Computed values

Task: estimate the r2SCAN result for Nd-substituted polar orthorhombic HfO$_2$ with Nd on 6.25% of cation sites and 1.56% of the O sites vacant to compensate it (Hf$_{30}$Nd$_2$O$_{63}$ SQS (one configuration), (111) film, in-plane strain -2% biaxial, single domain, long axis labelled 1, polarization axis labelled 3 with its sense taken from the fluorite parent) (remark: not checked against measurements).
Answer: elastic constant C44 89 GPa, elastic constant C55 81 GPa and elastic constant C66 119 GPa

Task: estimate the PBE0-D3(BJ)//ωB97X-D3(BJ) result for the gas-phase dissociative ionization e⁻ + Hf(OMe)4(AsH3) → Hf(OMe)4 + AsH3⁺ + 2 e⁻ (remark: not checked against measurements).
Answer: thermochemical threshold energy at 0 K 9.77 eV

Task: estimate the r2SCAN-D4//ωB97X-D3(BJ) result for the gas-phase dissociative electron attachment e⁻ + (CF3CO)2O → CF3C(O)OC(O)CF2 + F⁻ (parent molecule: trifluoroacetic anhydride) (remark: not checked against measurements).
Answer: thermochemical threshold energy at 0 K 1.39 eV

Task: estimate the HSE06 result for $\mathrm{Cu_{Si}}$ in sinoite (disilicon dinitride oxide) (charge +1, spin 2, about C1 symmetry, nucleus: Cu with 1 O at 1.78 Å and 3 N at 1.85 to 1.97 Å, part of the defect and with the most spin).
Answer: net spin on the atom (in its Voronoi cell) 0.879 electrons, net s spin on the atom (in its PAW sphere) -0.006 electrons, net p spin on the atom (in its PAW sphere) 0.002 electrons and net d spin on the atom (in its PAW sphere) 0.887 electrons

Task: estimate the r2SCAN-D4//ωB97X-D3(BJ) result for the reaction ZrCl$_4$(AsH$_3$)(g) + e⁻ → ZrCl$_3$(AsH$_3$)⁺(g) + Cl(g) + 2e⁻ (remark: not checked against measurements).
Answer: thermochemical threshold energy at 0 K 11.19 eV

Q: What does LAK on r2SCAN geometries give for an O atom (bonded to 4 In; 3.76 Å from the defect) at an O vacancy holding two H (charge +2; as one H on metal and a hydroxyl; the missing O was bonded to 4 In; nearest metals In at 2.0 Å, In at 2.1 Å, In at 2.7 Å, In at 2.8 Å and In at 3.8 Å) in amorphous In2O3 (remark: such values missed their lab check; a learned potential made the glass)?
A: The quadrupole coupling C_Q of ¹⁷O is -2.79 MHz.

Q: What does r2SCAN with HSE06 band edges give for $\mathrm{Sb_{S}}$ in sphalerite (zinc sulfide) (optimal growth conditions for doping, Sb at -0.15 eV and S at -1.97 eV on a chemical-potential scale where the pure elements are 0) (remark: not checked against measurements)?
A: The formation energy with Fermi level at valence band top (charge +2) is 0.57 eV, the formation energy with Fermi level at valence band top (charge +1) is 0.84 eV, the formation energy with Fermi level at valence band top (charge -1) is 3.36 eV and the formation energy with Fermi level in mid gap is 1.68 eV.

Q: What does r2SCAN give for atomic Os adsorbed on the Al-terminated (100) facet of OsAl (structure type CsCl) (bulk-terminated, minimum-surface-energy termination) (remark: not checked against measurements; uses lower magnetic states in which it wasn't relaxed)?
A: The effective formation energy (against the bulk, stoichiometric crystal at 300 °C) is 2.20 eV.

Task: estimate the DD-PBE0 on HSE06 geometries result for $\mathrm{Co_{Ga}}$ in IGZO (InGaZnO$_4$) (P2/m) (Ga and Zn ordered in rows, charge +1, spin 3/2, about Cs symmetry, nucleus: Ga with 5 O at 1.86 to 2.14 Å, 3.32 Å from the atom with the most spin, mean of 2 alike) (remark: the ground state is unsure; the sign means little, as η is near 1).
Answer: quadrupole coupling eQVzz/h of ⁶⁹Ga -10.3 MHz

Task: estimate the r2SCAN ΔSCF on r2SCAN+rVV10 geometries result for a C atom (in C3H9Si; bonded to 3 H and Si; one of 3 alike) of reacted SiHMe3 (split into C3H9FSi (with F from the slab, with no bond to the surface) and H (on Si)) on F-terminated Si(100)-(2×1) (one F per dimer atom) (θ = 0.85 nm⁻²) (remark: its lab check passed, but had no case like this; other products may be lower).
Answer: core-level C 1s binding energy (from the vacuum level of the adsorbate-free surface, calibrated to one measured line) 290.01 eV

Task: estimate the r2SCAN-D4//ωB97X-D3(BJ) result for the electron-impact fragmentation of SnCl$_2$(C$_2$H$_4$) gas into the cation SnCl(C$_2$H$_4$)⁺ and the atomic anion Cl⁻ (remark: not checked against measurements).
Answer: thermochemical threshold energy at 0 K 7.01 eV

Task: estimate the HISS result for an O vacancy in amorphous In-Ga oxide (In:Ga = 1:5) (remark: a learned potential made the glass; not checked against measurements).
Answer: standard deviation over sites of the lowest single-hop barrier (charge +2, the vacancy moves) 0.52 eV

Task: estimate the LAK on r2SCAN geometries result for an In atom (neighbours O at 2.08, 2.13, 2.18, 2.28, 2.29 and 2.30 Å; nearest metal In at 3.26 Å; 4.43 Å from the defect) at an O vacancy (charge +1; the missing O was bonded to 2 In and 2 Ga; nearest metals Ga at 1.8 Å, Ga at 2.2 Å, In at 2.5 Å, In at 2.6 Å and In at 3.6 Å) in amorphous In-Ga-O with In:Ga = 3:1 (remark: not checked against measurements; a learned potential made the glass; it may ionize in a larger cell; the isotropic part lacks core polarization; this form is never the stable one in HSE06).
Answer: isotropic ¹¹⁵In hyperfine coupling 78.0 MHz, principal ¹¹⁵In hyperfine value (smallest in size) 76.0 MHz, principal ¹¹⁵In hyperfine value (middle in size) 76.0 MHz and principal ¹¹⁵In hyperfine value (largest in size) 81.0 MHz

Q: What does ωB97X-D3(BJ) give for the gas-phase abstraction Cu(acac)2 + H → Cu(CH3C(O)CHC(CH2)O)(acac) + H2 (acac: acetylacetonate)?
A: The activation entropy at 298 K and 1 bar (from separated reactants, triplet path) is -85.9 J/(mol K) and the zero-point contribution to the activation enthalpy (from separated reactants, triplet path) is -6.5 kJ/mol.

Q: What does optB88-vdW//rev-vdW-DF2 give for the reaction H2* → 2 H* on Mo(110) precovered with 2.3 (Cp) per nm² (1.75 nm² cell) (remark: the same calculation in rev-vdW-DF2 missed its lab check on clean surfaces' barriers)?
A: The reverse activation barrier from the separately adsorbed products is 0.94 eV and the energy of the transition state relative to the gas-phase reactant is -0.39 eV.

Task: estimate the r2SCAN result for an O atom (bonded to 1 In and 2 Ga; to 2 In and 2 Ga without the defect; 3.85 Å from the defect) at interstitial H (charge -1; as a hydroxyl; nearest metals Zn at 2.3 Å, In at 2.5 Å, Zn at 2.5 Å, In at 2.6 Å and Ga at 2.7 Å) in a-InGaZnO (In:Ga:Zn = 2:1:2) (remark: such values missed their lab check; a learned potential made the glass; it may ionize in a larger cell; metals trap two of the electrons, and in HSE06 such forms are almost never as stable as charge +1; includes a lasting rearrangement of the glass; the sign means little, as η is near 1).
Answer: quadrupole coupling C_Q of ¹⁷O 2.06 MHz and field-gradient asymmetry η 0.99

Q: What does ωB97M-V//ωB97X-D3(BJ) give for the gas-phase reaction Al(CH3CH(CH3)O)(CH3)2 + Si(OH)(OSiH3)3 → Al(OSi(OSiH3)3)(CH3CH(CH3)O)(CH3) + CH4 (second reactant: a molecular model of a lone silanol; surface modeled: silica) (remark: not checked against measurements)?
A: The activation enthalpy at 298 K (from separated reactants, singlet path) is -42.2 kJ/mol.

Task: estimate the RPBE//rev-vdW-DF2 result for Cu(111) with adsorbed N$_2$ (remark: the same calculation in rev-vdW-DF2 missed its lab check).
Answer: adsorption energy (negative if bound) 0.06 eV and formation energy (against NH3(g) and H2(g)) 1.67 eV

Q: What does HISS give for B on Hf's site in monoclinic HfO2 (P21/c) (net spin 2 μB at charge +1 and 1 μB at charge 0) (remark: it has rearranged away from the named sites; the same atoms are lower as another defect; the host itself traps this carrier about as well; this method missed its lab check)?
A: The transition level above valence band (+1/0) is 1.00 eV and the transition level below conduction band (+1/0) is 5.58 eV.

Q: What does r2SCAN on HSE06 geometries give for $\mathrm{Ga_{N}}$ in wurtzite gallium nitride (charge +1, spin 3/2, about C3v symmetry, nucleus: Ga with 3 N at 1.92 Å and 1 Ga at 2.34 Å, 2.34 Å from the atom with the most spin)?
A: The quadrupole coupling eQVzz/h of ⁶⁹Ga is 36.1 MHz and the net spin on the atom (in its Voronoi cell) is 0.176 electrons.

Q: What does HSE06 on r2SCAN+rVV10 geometries give for lanthanum-doped wurtzite Al$_{0.67}$Sc$_{0.33}$N (12.5% of cation sites) (stress-free, single Al$_{26}$Sc$_{16}$La$_6$N$_{48}$ special quasirandom structure, lowest-barrier path found without constraints for polarization reversal in 48 formula units)?
A: The computed band gap (at the transition state) is 3.44 eV.

Task: estimate the r2SCAN+rVV10 result for wurtzite Al0.67Sc0.33N with Ga on 16.7% of the cation sites ((0001) film at -1% biaxial strain, one quasi-random Al24Sc16Ga8N48 cell, lowest unconstrained path found for polarization reversal in 48 formula units).
Answer: volume per cation site (at the transition state) 23.61 Å³, c/a ratio (at the transition state) 1.607 and computed band gap (at the transition state) 3.60 eV

Q: What does HSE06 give for Gd-substituted polar orthorhombic ZrO$_2$ with Gd on 18.8% of cation sites and 4.69% of the O sites vacant to compensate it (fully relaxed Zr$_{26}$Gd$_6$O$_{61}$ supercell, one special quasi-random structure) (remark: the polar phase is strongly distorted; a more distorted form of the stress-free polar phase is lower)?
A: The mean static permittivity (at fixed strain) is 27.4, the static permittivity along the long axis a (at fixed strain) is 23.8, the static permittivity along b (at fixed strain) is 26.5 and the static permittivity along the polar axis c (at fixed strain) is 32.1.

Task: estimate the ωB97M-V//r2SCAN+rVV10 with a CCSD(T) cluster correction result for the reaction BCl3(g) + H* → BCl2* + HCl(g) (exchange with a surface group; the two bonds swap partners) at a surface Ge atom next to Ge on H-covered Si(001)-2×1 (2.36 nm² cell) (remark: not checked against measurements).
Answer: activation barrier (from the adsorbed state) 1.61 eV, transition-state energy (relative to the separated reactants) 1.30 eV, reverse barrier (from the adsorbed products) 1.04 eV and overall barrier (largest rise from any state to a later one, desorption included) 1.61 eV

Task: estimate the HSE06-D3(BJ)//r2SCAN+rVV10 result for the reaction Zr(acac)* + 3 F* → Zr vacancy + ZrF3(acac)(g) at a top Zr atom (originally bonded to already come out onto the surface, 6.4 Å from its site, and has 6 F) on fluorinated monoclinic ZrO$_2$($\bar{1}$11) surface at a F coverage of 18.0 nm⁻² (reconstructed surface, 1.33 nm² cell) (remark: not checked against measurements; includes a rearrangement of the surface; the surface has many rebuilt forms, and lower ones may exist; the surface is metastable, as it has a lower form).
Answer: desorption energy of the etch product 3.25 eV

Q: What does scalar-relativistic r2SCAN give for an isolated pair of neutral Co and Zn atoms (lowest electronic state found, spin-unrestricted)?
A: The expectation value of S² (2 Å apart) is 3.80 and the expectation value of S² (2.2 Å apart) is 3.80.

Q: What does r2SCAN-D4//ωB97X-D3(BJ) give for the process SiF$_3$(OH)(g) + e⁻ → SiF$_2$(OH)(g) + F⁺(g) + 2e⁻ (remark: not checked against measurements)?
A: The thermochemical threshold energy at 0 K is 24.37 eV.

Task: estimate the r2SCAN with semicore states result for a Zn atom (bonded to 4 O at 1.90 to 2.01 Å) in amorphous In-Zn-O with In:Zn = 1:5 (no defects, quench #1) (remark: such values missed their lab check; a learned potential made the glass).
Answer: quadrupole coupling C_Q of ⁶⁷Zn -13.6 MHz

Q: What does r2SCAN+rVV10 give for the band of the Si-O stretch of OH bonded to Si (the lower in wavenumber of 2 such; one mode per cell) at the reacting site after the step O-SiH3* + H2O → O-SiH2(OH)* + H2 (earlier: SiH3(NiPr2) binds at O-H and loses NiPr2 as HNiPr2) on α-cristobalite SiO$_2$(101) with a single-silanol density of 4.9 nm⁻² (1.6 nm² surface cell) (remark: not checked against measurements; the product may have lower forms)?
A: The infrared intensity (per cell, field normal to the surface) is 3.8 km/mol.

Task: estimate the transition-state theory on r2SCAN+rVV10 (no better than guessing on published processes) result for the initial uptake of RuO4 after the inhibitor benzotriazole (100 Pa; a full layer wherever it stays) on uncovered Cu(111) compared with a SiOCH surrogate, methylated amorphous SiO$_2$ carrying 2.8 Si-bound CH$_3$ and 1.4 OH per nm² (precursor supplied at 10 Pa) (remark: this method missed its lab check on sticking probabilities; first steps on ideal surfaces, not a film's selectivity; one patch of a glass that a learned potential made; the slab may have a lower form; this approach missed its lab check on selectivity; uptake on Cu(111) is rough; uptake on SiOCH may be too low).
Answer: log10 of the uptake rate on Cu(111) over that on SiOCH (150 °C) 8.6, log10 of the uptake rate on Cu(111) over that on SiOCH (250 °C) 7.1 and log10 of the uptake rate on Cu(111) over that on SiOCH (350 °C) 6.1

Q: What does RPBE give for $\mathrm{Si_{i}}$ in trimolybdenum silicide (Mo$_3$Si) (Pm$\bar{3}$n) (remark: not checked against measurements; its lowest form is Si on Mo's site plus Mo interstitial)?
A: The effective formation energy (stoichiometric crystal at 300 °C) is 5.88 eV and the binding energy (positive if they attract) (Si on Mo's site and Mo interstitial) is 3.07 eV.

Q: What does r2SCAN give for an O atom (bonded to 1 In and 3 Zn; 3.29 Å from the defect) at interstitial H (charge -1; as H on metal; nearest metals Ga at 1.6 Å, Zn at 2.1 Å, In at 3.1 Å, Zn at 3.2 Å and In at 3.3 Å) in a-InGaZnO (In:Ga:Zn = 3:1:2) (remark: not checked against measurements; a learned potential made the glass; usually not the lowest form at this charge; includes a lasting rearrangement of the glass; without the cell's charged background, about 0.2 eV higher per unit of positive charge; with the core hole its sign may differ)?
A: The initial-state O 1s binding-energy shift (relative to its element's mean in the defect-free film) is -0.06 eV and the initial-state O 1s binding-energy shift (relative to the same atom without the defect) is -0.08 eV.